Simulation summary

Ga4As3Sb [Amm2] was studied in DFT-PBEsol, where its lattice constant a equals 4.102 Å, its lattice constant b equals 8.211 Å and its lattice constant c equals 11.60 Å.
Within DFT-PBEsol, an antimony atom occupying a palladium lattice site (site 2 of 3) in PdSe [P4_2/m] (1 in 16) is found to have a lattice constant a of 6.753 Å, a lattice constant c of 6.964 Å, a mean distance from the doped site to its 4 nearest neighbours of 2.713 Å and a change in volume per atom of 1.961 %.
A tellurium atom occupying a selenium lattice site (site 4 of 7) in Mo4SSe7 [P3m1] (1 in 21) was studied in PBE+D3(BJ), where its lattice constant a equals 3.269 Å, its lattice constant c equals 25.41 Å, its mean distance from the doped site to its 3 nearest neighbours equals 2.697 Å and its change in volume per atom equals 0.987 %.
A hafnium atom occupying a tantalum lattice site in Ta2NbC2 [R-3m] (1 in 14) was studied in DFT-PBE, where its lattice constant a equals 3.163 Å, its lattice constant c equals 22.48 Å, its mean distance from the doped site to its 3 nearest neighbours equals 2.226 Å and its change in volume per atom equals 0.667 %.